First-principles data

| compound | system | functional | remark | ¹⁷O quadrupolar coupling constant C_Q [MHz] | EFG asymmetry parameter η |
|---|---|---|---|---|---|
| amorphous InGaZnO4 of low density (4.75 g/cm³) | O atom (bonded to 2 In and 2 Zn; 3.98 Å from the defect) at interstitial H (charge -1; as H on metal; nearest metals In at 1.9 Å, In at 2.1 Å, In at 2.8 Å, In at 2.8 Å and Zn at 2.9 Å) | r2SCAN | such values missed their lab check; a learned potential made the glass; the structure isn't a minimum in HSE06; usually not the lowest form at this charge | 2.81 | 0.41 |